Simulation summary

- Ga3CoSc8 (P63mc, no. 186): r²SCAN color coordinate L* 77, CIELAB red-green coordinate a* 1, b* 1, metric chroma C*ab 1